With r2SCAN, we obtain for PbGe(BO3)2 [R-3] a mean Bader charge (Pb) of 1.53 e, a mean Bader charge (Ge) of 2.64 e, a mean Bader charge (B) of 2.42 e and a mean Bader charge (O) of -1.50 e.
Calculations on Ba2PdBi6 [P-3m1] with r2SCAN+rVV10 yield a mean Bader charge (Ba) of 1.21 e, a mean Bader charge (Pd) of -0.52 e and a mean Bader charge (Bi) of -0.32 e.
Calculations on GdMgAu [P-62m] with r2SCAN yield a mean Bader charge (Gd) of 1.46 e, a mean Bader charge (Mg) of 1.38 e and a mean Bader charge (Au) of -2.84 e.
With r2SCAN, we obtain for Mn2RhPt5 [Pbam] a mean Bader charge (Mn) of 1.09 e, a mean Bader charge (Rh) of -0.06 e and a mean Bader charge (Pt) of -0.43 e.
Calculations on C16H14N2O4 [P-1] with r2SCAN+rVV10 yield a mean Bader charge (C) of 0.33 e, a mean Bader charge (H) of 0.17 e, a mean Bader charge (O) of -1.25 e and a mean Bader charge (N) of -1.34 e.
With r2SCAN+rVV10, we obtain for C10H14S2 [C2/c] a mean Bader charge (C) of -0.07 e, a mean Bader charge (H) of 0.06 e and a mean Bader charge (S) of -0.04 e.
Calculations on Ba3NiRuIrO9 [P-3m1] with r2SCAN+U yield a mean Bader charge (Ba) of 1.62 e, a mean Bader charge (Ni) of 1.42 e, a mean Bader charge (Ru) of 1.99 e, a mean Bader charge (Ir) of 1.91 e and a mean Bader charge (O) of -1.13 e.
Calculations on Sc6MnPd5 [Immm] with r2SCAN yield a mean Bader charge (Sc) of 1.56 e, a mean Bader charge (Mn) of -0.59 e and a mean Bader charge (Pd) of -1.75 e.
With r2SCAN, we obtain for HfTiIr2 [Cmcm] a mean Bader charge (Hf) of 1.76 e, a mean Bader charge (Ti) of 1.52 e and a mean Bader charge (Ir) of -1.64 e.
Calculations on SrPb2OsO6 [P21/c] with r2SCAN yield a mean Bader charge (Sr) of 1.63 e, a mean Bader charge (Pb) of 1.40 e, a mean Bader charge (Os) of 2.51 e and a mean Bader charge (O) of -1.16 e.
With r2SCAN+rVV10, we obtain for Tl6TaVS8 [P-43m] a mean Bader charge (Tl) of 0.62 e, a mean Bader charge (Ta) of 2.03 e, a mean Bader charge (V) of 1.60 e and a mean Bader charge (S) of -0.92 e.
With r2SCAN, we obtain for Sr2Pd5Ga5 [Pmmm] a mean Bader charge (Sr) of 1.39 e, a mean Bader charge (Pd) of -0.66 e and a mean Bader charge (Ga) of 0.10 e.
Calculations on Cs2NaUCl6 [Fm-3m] with r2SCAN+U yield a mean Bader charge (Cs) of 0.90 e, a mean Bader charge (Na) of 0.88 e, a mean Bader charge (U) of 2.11 e and a mean Bader charge (Cl) of -0.80 e.
With r2SCAN+rVV10, we obtain for KNa2In3I6 [C2/m] a mean Bader charge (K) of 0.81 e, a mean Bader charge (Na) of 0.87 e, a mean Bader charge (In) of 0.64 e and a mean Bader charge (I) of -0.74 e.
With r2SCAN+U, we obtain for Fe2O(BO3) [Pmc2_1] a mean Bader charge (Fe) of 1.73 e, a mean Bader charge (B) of 2.41 e and a mean Bader charge (O) of -1.47 e.
With r2SCAN+U, we obtain for La2FePdO6 [C2/m] a mean Bader charge (La) of 2.16 e, a mean Bader charge (Fe) of 1.89 e, a mean Bader charge (Pd) of 1.21 e and a mean Bader charge (O) of -1.23 e.